Calculated properties

FeNiB2 in I-4m2 by GGA-PBE -> density of states within about 0.4 eV of the Fermi energy 0.536 states/eV per atom, near-EF spin polarization -38.42 %, maximum site-projected spin moment 1.019 μ_B
D022 TiAl3 in I4/mmm, Nb substituting for Ti, 1 in 9 by GGA-PBEsol -> density of states within about 0.4 eV of the Fermi energy 0.412 states/eV per atom
intermetallic Zr5CuPb3 in P6_3/mcm, no. 193, gold substituting for copper, sublattice concentration 1/4 by GGA-PBEsol -> density of states within about 0.4 eV of the Fermi energy 0.789 states/eV per atom
Pd2Ni2SiGe3 in Pm, no. 6 by r2SCAN+rVV10 -> density of states within about 0.4 eV of the Fermi energy 0.323 states/eV per atom
hafnium tantalum selenide (HfTaSe4), bismuth substituting for selenium (next to 2 Hf and 1 Ta) in a sheet, with 4.17% bismuth by LDA -> density of states within about 0.4 eV of the Fermi energy 0.363 states/eV per atom
In4P2NSb in Pmm2, no. 25 by GGA-PBE -> density of states within about 0.4 eV of the Fermi energy 0.199 states/eV per atom
Pt3Zn3Sn2 in Pmm2, Al substituting for Zn (site 1 of 2), 16.7% Al by GGA-PBEsol -> density of states within about 0.4 eV of the Fermi energy 0.284 states/eV per atom
intermetallic TaW in Cmmm, no. 65, iron substituting for tungsten, with 25% iron by GGA-PBE -> density of states within about 0.4 eV of the Fermi energy 0.694 states/eV per atom, near-EF spin polarization 15.22 %, total magnetization of the cell 0.734 μ_B, maximum site-projected spin moment 1.231 μ_B
ScNi2Al3 in P-3m1 by GGA-PBEsol -> density of states within about 0.4 eV of the Fermi energy 0.488 states/eV per atom, isotropic shear modulus μ (Hill approximation) 45.58 GPa, E_VRH 121.5 GPa, highest Gamma-point phonon wavenumber of the calculated cell 368.3 cm^-1, isotropically averaged Drude plasma energy 4.870 eV, ħω_p,ab 4.824 eV
intermetallic Ta3Sn in Pm-3n, no. 223 by GGA-PBE (remark: doubtful) -> density of states within about 0.4 eV of the Fermi energy 0.926 states/eV per atom
MoNiP2 in P-3m1, under +0.8% of biaxial strain in the (0001) plane (on the ordered crystal's own axes) by GGA-PBEsol -> density of states within about 0.4 eV of the Fermi energy 0.326 states/eV per atom
Hf4ZrSe9Te in P3m1, neutral Se vacancy (site 5 of 9), 45-atom cell by PBE+D3(BJ) (remark: doubtful) -> density of states within about 0.4 eV of the Fermi energy 0.234 states/eV per atom